Simulation summary

oxalic acid cleavage of the Zr-O bond in Zr(OH)3-OZr(OH)3, a cluster model of ZrO2, in aqueous solution, explicit solvation by 3 further H2O, 1 mol dm⁻³ etchant, mechanism in which the metal first coordinates the new ligand
functional: ωB97M-V/C-PCM//B3LYP-D4
remark: this method missed its lab check; the metal has fewer neighbors than in many solids, so may react far more easily than its film; the metal may hold too few waters; ωB97M-V's barriers on metals are below measured ones; forms with a further bridge, which can be much lower, were left out
Gibbs energy barrier at 25 °C (largest rise from the reactants or any minimum reached first, even off the path): 60.1 kJ/mol
log10 of the Eyring rate per bond in s⁻¹ (25 °C, 1 mol/L of etchant): 2.3

wet-etch step in which HF in water breaks the Sn-O bond of the SnO2 cluster model Sn(OH)F2-OSn(OH)3, explicit solvation by 3 further H2O, 1 mol dm⁻³ etchant, mechanism in which the metal first coordinates the new ligand
functional: ωB97M-V/SMD//B3LYP-D4
remark: this method missed its lab check; the metal has fewer neighbors than in many solids, so may react far more easily than its film; the metal may hold too few waters; ωB97M-V's barriers on metals are below measured ones; forms with a further bridge, which can be much lower, were left out
Gibbs energy barrier at 25 °C (largest rise from the reactants or any minimum reached first): 63.4 kJ/mol
log10 of the Eyring rate per bond in s⁻¹ (25 °C, 1 mol/L of etchant): 1.7